DFT results

When IrPd12Pt3 (space group P4/mmm) is calculated with r2SCAN, the mean Ir Bader volume is 16.3 Å^3, the mean Pd Bader volume is 14.3 Å^3 and the mean Pt Bader volume is 16.9 Å^3.